Computed values

orthorhombic AlTi (Amm2) by rSCAN (remark: doubtful: it includes the strain energy of another functional's geometry) -> enthalpy of mixing ΔH_mix with respect to pure P63/mmc titanium and P63/mmc aluminum -321.2 meV atom⁻¹